- Al(CH$_{3}$)$_{2}$ClF(a) → Al(CH$_{3}$)$_{2}$Cl(a) + F(a) on RuAl(110)-Al/Ru: harmonic transition-state theory on r2SCAN+rVV10//rev-vdW-DF2 (remark: the same calculation in rev-vdW-DF2 missed its lab check on barriers; only an estimate, as no saddle converged; the slab's lower magnetic state isn't used) log₁₀(k_−1/s⁻¹), reverse step, per site with θ = 1 for each reacting adsorbate, T = 300 °C 7.0
- molybdenum mononitride in No. 62, vacancy-mediated platinum diffusion, Mo-site substitution plus Mo vacancy, b < c < a cell convention: r²SCAN (remark: a structure wasn't relaxed in its final electronic state) QTAIM (Bader) net atomic charge of Pt at the saddle point 0.51 e, μ(Pt) at the transition state 0.02 μB, relaxation volume at the saddle point 1.3 Å^3, shortest Pt-N interatomic distance at the saddle point 2.11 Å, shortest Pt-Mo interatomic distance at the saddle point 2.69 Å
- O migration along the Σ5 (310)[001] symmetric tilt grain boundary in fcc Au: GGA-PBEsol (remark: the same calculation in r2SCAN missed its lab check) Q ∥ [001] (incl. any defect formation) 0.23 eV, Q ∥ [1-30] (incl. any defect formation) 0.69 eV, minimum activation energy over directions, referenced to bulk diffusion -0.39 eV, segregation-corrected activation energy difference, Q$_{gb}$ + E$_{seg}$ − Q$_{bulk}$ (easiest direction) -1.15 eV
- reaction Al(EtCp)Cl* → Al(EtCp)* + Cl* on Al-terminated NiAl(100): r2SCAN+rVV10//rev-vdW-DF2 (remark: this method puts whole depositions too far uphill; an adsorbate's ring lies on the surface, and has nearly left its metal) Δ$_{r}$E for separately adsorbed species -0.09 eV
- Sc–O bond cleavage by F⁻ in the scandium silicate cluster model Sc(OH)$_{2}$(H$_{2}$O)-OSi(OH)$_{3}$ in aqueous solution, 3 added explicit waters, c(etchant) = 1 mol/L, via initial addition of the new group to the metal: PBE0-D3(BJ)/SMD//B3LYP-D4 (remark: this method missed its lab check; includes the metal's uptake of water; the metal may hold too few waters; forms with a further bridge, which can be much lower, were left out) reactant-complex free energy at 25 °C, referenced to the free reactants -33.5 kJ/mol, ΔG of TS1 for Sc-F bond formation at 25 °C with respect to the separate reactants -10.5 kJ/mol, G$_{rel}$ of the 1st intermediate (intact bond, new metal-bound group other than H2O, T = 25 °C, referenced to separated reactants) -54.5 kJ/mol, Gibbs free energy of TS2 (2 H transfers) relative to the separated reactants at 25 °C -31.2 kJ/mol, relative free energy of the bond-intact second intermediate bearing a new non-aqua ligand on the metal (25 °C, sum of isolated reactants set to zero) -29.4 kJ/mol, Gibbs free energy change from the isolated reactants to transition state 3 (scandium–oxygen bond scission) at 25 °C -16.5 kJ/mol
- amorphous SiO2 on amorphous InGaZnO4, O atom (bonded to 1 H at 1.01 Å, 2 In at 2.12 to 2.19 Å and 1 W at 2.37 Å; bonded to the added H and W; 6.0 Å into the amorphous InGaZnO4 from the other interface) at W on Ga's site with added H (charge +3; spin moment 1 μB; 6.8 Å into the amorphous InGaZnO4 from the interface) in a stack: HSE (remark: one small model of the interface; includes a wider rearrangement of the stack; an unsure alignment) ground-state IAO charge of O -0.79 e
- the product complex of the gas-phase ligand exchange RhCl(CO)2 + In(CH3)3 → Rh(CH3)(CO)2 + In(CH3)2Cl, singlet: PBE0-D3(BJ)//ωB97X-D3(BJ) (remark: not checked against measurements) relative enthalpy ΔH at 298 K (isolated reactants taken as zero) -168.1 kJ/mol
- the reaction Ti(CH3)2Cp2* → Ti(CH3)Cp2* + CH3* on Si-terminated C54-TiSi2(111) precovered with 3.9 N(CH3)2 per nm², 1.82 nm² cell: harmonic transition-state theory on r2SCAN+rVV10//rev-vdW-DF2 (remark: the same calculation in rev-vdW-DF2 missed its lab check on clean surfaces' barriers; the search may have missed a lower arrangement of the layer; may be too fast, as any rise to the separated fragments isn't counted) lg(k$_{fwd}$/s⁻¹) at 200 °C 2.4, lg(k$_{fwd}$/s⁻¹) at 300 °C 4.0, lg(k$_{fwd}$/s⁻¹) at 400 °C 5.2, log10 of the unblocked reaction probability per gas-surface encounter at 300 °C (no blocking by the layer) -8.5